Q: What does DFT-PBE give for ScAlN2 [Pna21] (at 9 GPa)?
A: The calculated electronic band gap is 1.67 eV.

Q: What does revPBE give for Ni2AsSb [Cm] (remark: doubtful: it includes the strain energy of another functional's geometry)?
A: The formation energy per atom is -0.13 eV per atom.

Task: estimate the PBE+D3+SOC result for SnS2 [I-42d] (-4.5% biaxial strain in the (100) plane).
Answer: calculated E$_{g}$^dir 1.603 eV
As measured, unstrained SnS2 (CdI2 type (C6), P-3m1) has a smallest direct gap of 2.88 eV (direct transition, optical absorption).

Task: estimate the PET-OMAD-S (machine-learned potential) result for Al$_{3}$Bi$_{3}$N$_{8}$ [No. 174] (at 15 GPa).
Answer: cell volume per atom 13.0 Å³ per atom